Y4Al2O (I4/mmm), (100) surface, 11.4 Å film by SOGGA (remark: doubtful: it includes the strain energy of another functional's geometry) => surface energy 1.24 J/m²
CsAlH2(100) surface (Cmcm), film thickness 14.8 Å by PET-OMat-S+D3(BJ) (machine-learned potential) => surface energy 0.39 J/m²